Simulation summary

Calculations on rhombohedral Co3Pt3Ni2 (#160) with r2SCAN meta-GGA yield an average DOS within approximately ±0.4 eV of the Fermi level of 0.953 states/eV per atom, a spin polarization P close to the Fermi level of -65.31 % and a largest single-site spin moment (m_max) of 2.156 μB.
With r2SCAN meta-GGA, we obtain for an arsenic atom occupying an oxygen lattice site (next to 2 Ti) in tetragonal Sr2TiNbO6 (#123) (16.7% As substitution) an average DOS within approximately ±0.4 eV of the Fermi level of 0.050 states/eV per atom.
Calculations on neutral antisite zinc on the zirconium sublattice in C15 ZrZn2 (#227) (24-atom supercell) with DFT (PBE) yield an average DOS within approximately ±0.4 eV of the Fermi level of 0.741 states/eV per atom.
Calculations on Hf4TaVNb2N8 (Fmm2) with DFT-LDA yield an average DOS within approximately ±0.4 eV of the Fermi level of 0.365 states/eV per atom.
Calculations on a neutral vanadium vacancy defect in hexagonal MoVS4 (#187) (24-atom supercell) with PBE+D3(BJ) yield an average DOS within approximately ±0.4 eV of the Fermi level of 0.297 states/eV per atom.
Calculations on orthorhombic ThCr2B6 (#71) with DFT (PBEsol) yield an average DOS within approximately ±0.4 eV of the Fermi level of 0.407 states/eV per atom, a Voigt–Reuss–Hill shear modulus of 223.4 GPa, an isotropic Young's modulus in the Voigt–Reuss–Hill (VRH) scheme of 520.8 GPa and a Poisson's ratio (Hill) of 0.166.
Calculations on a gallium atom occupying a boron lattice site in tetragonal Ni2B (#140) (25% Ga substitution) with rSCAN yield an average DOS within approximately ±0.4 eV of the Fermi level of 0.670 states/eV per atom.
Calculations on a copper atom occupying a magnesium lattice site in orthorhombic MgScB4 (#47) (1 out of 4) with DFT (PBEsol) yield an average DOS within approximately ±0.4 eV of the Fermi level of 0.211 states/eV per atom.
Calculations on a neutral carbon interstitial in rhombohedral ZrNb3C4 (#166) (32-atom supercell) with DFT (PBE) yield an average DOS within approximately ±0.4 eV of the Fermi level of 0.323 states/eV per atom.
With DFT (PBEsol), we obtain for rhombohedral FeNiAs4 (#166) an average DOS within approximately ±0.4 eV of the Fermi level of 0.579 states/eV per atom.
Calculations on a neutral nitrogen vacancy defect in trigonal In3NPAs (#156) (24-atom supercell) with r2SCAN meta-GGA yield an average DOS within approximately ±0.4 eV of the Fermi level of 0.167 states/eV per atom.
With DFT (PBE), we obtain for Sb substituting for Sn in GeSi2C2Sn (I-4m2) (1 in 5) an average DOS within approximately ±0.4 eV of the Fermi level of 0.129 states/eV per atom.